Calculated properties

We ran r2SCAN on Sr6YAl(BO3)6 [R-3, no. 148] and found that its per-axis rms displacement of Sr atoms from equilibrium at 0 K is 0.040 Å, its per-axis rms displacement of Y atoms from equilibrium at 0 K is 0.036 Å, its per-axis rms displacement of Al atoms from equilibrium at 0 K is 0.044 Å, its per-axis rms displacement of B atoms from equilibrium at 0 K is 0.052 Å and its per-axis rms displacement of O atoms from equilibrium at 0 K is 0.058 Å.

When EuCuO2 (europium copper oxide) [R-3m, no. 166] is calculated with r2SCAN, the per-axis rms displacement of Eu atoms from equilibrium at 0 K is 0.034 Å, the per-axis rms displacement of Cu atoms from equilibrium at 0 K is 0.051 Å and the per-axis rms displacement of O atoms from equilibrium at 0 K is 0.057 Å.

When C6H12N6O10Zn [P-1, no. 2] is calculated with r2SCAN+rVV10, the per-axis rms displacement of Zn atoms from equilibrium at 0 K is 0.050 Å, the per-axis rms displacement of C atoms from equilibrium at 0 K is 0.061 Å, the per-axis rms displacement of O atoms from equilibrium at 0 K is 0.077 Å, the per-axis rms displacement of N atoms from equilibrium at 0 K is 0.062 Å and the per-axis rms displacement of H atoms from equilibrium at 0 K is 0.141 Å.

We ran r2SCAN+rVV10 on Cs5Nb2S4Cl9 [Immm] and found that its per-axis rms displacement of Cs atoms from equilibrium at 0 K is 0.050 Å, its per-axis rms displacement of Nb atoms from equilibrium at 0 K is 0.039 Å, its per-axis rms displacement of S atoms from equilibrium at 0 K is 0.056 Å and its per-axis rms displacement of Cl atoms from equilibrium at 0 K is 0.062 Å.